Calculated properties

[vdW-DF-cx] ScSe2Br (#11): enthalpy of formation = -1.24 eV atom⁻¹
[r2SCAN+U] beta-VTeO4: enthalpy of formation = -1.83 eV atom⁻¹
[PBEsol] Zr15VSi16 (Cm): enthalpy of formation = -0.97 eV atom⁻¹
[r²SCAN] CuBeGaSe3 (Cc): enthalpy of formation = -0.67 eV atom⁻¹
[r2SCAN+rVV10] Ag2HgSnTe2S2 (#5): enthalpy of formation = -0.21 eV atom⁻¹
[r2SCAN+rVV10] BaAs2Se4 (#14): enthalpy of formation = -0.82 eV atom⁻¹
[r²SCAN] TaNi2Ru (#123): enthalpy of formation = -0.32 eV atom⁻¹
[HSE06+D3] AgZnGaS3 (#8): enthalpy of formation = -0.72 eV atom⁻¹
[r2SCAN+rVV10] AuI (#138): enthalpy of formation = -0.03 eV atom⁻¹ [measured: formation enthalpy = 0 eV/atom (298 K)]
[r2SCAN+rVV10] Sc3GaO6 (#206): enthalpy of formation = -3.43 eV atom⁻¹
[r²SCAN] Ba2CrO5 (C2/m): enthalpy of formation = -2.62 eV atom⁻¹
[r²SCAN] Dy3Al (#194): enthalpy of formation = -0.25 eV atom⁻¹
[r2SCAN+rVV10] IrCuAl2 (Cmme): enthalpy of formation = -0.70 eV atom⁻¹
[r²SCAN] Gd3SnO (#221): enthalpy of formation = -1.59 eV atom⁻¹
[HSE06] Bi24V2O41 (P222): enthalpy of formation = -1.27 eV atom⁻¹
[r²SCAN] ThCo2Ge2 (#139), NSP calculation: enthalpy of formation = -0.50 eV atom⁻¹